| crystal | symmetry | system | method | remark | result |
|---|---|---|---|---|---|
| MoO2Br* on Mo(111) | - | - | RPBE//rev-vdW-DF2 | the same calculation in rev-vdW-DF2 missed its lab check on binding energies | Gibbs free energy change on adsorption (harmonic) at 200 °C and 10 Pa -3.85 eV; Gibbs free energy change on adsorption (harmonic) at 300 °C and 10 Pa -3.54 eV; Gibbs free energy change on adsorption (harmonic) at 400 °C and 10 Pa -3.23 eV |
| wurtzite AlN | P63mc | Zn on Al's site next to interstitial H, in its lowest form at each charge | DD-r2SCAN | not checked against measurements | relaxation volume of the defect with charge 0 8.1 Å³; biaxial strain coefficient of the formation energy, (001) plane, tensile strain positive, charge state q = 0 -119 meV/%; strain derivative of the defect formation energy under uniaxial tension along [100], charge state 0 -42 meV/% |
| aqueous cleavage of the Si-C bond of Si(OH)3-CH2Cl (a cluster model of a low-k film, as made or after a plasma) by HF2⁻ | - | 3 additional explicit water molecules, 1 M etchant, associative mechanism | ωB97M-V/SMD//B3LYP-D4 | this method missed its lab check; the change with temperature is unreliable | Gibbs free energy barrier at 80 °C (largest rise from the reactants or any preceding minimum) 139.2 kJ mol⁻¹; log10 of the reaction rate per bond in 1/s from the Eyring equation at 80 °C with 1 M etchant -7.7 |
| the gas-phase reaction cyclo[CH2CH2CH2CHCH] → cyclo[CH2CH2CHCHCH] + H | - | - | a collision-limit estimate on PBE0-D3(BJ) with Lindemann falloff | not checked against measurements | log10 of the upper limit to the rate constant in s⁻¹ at 300 °C in 100 Pa of N2 -13.4 |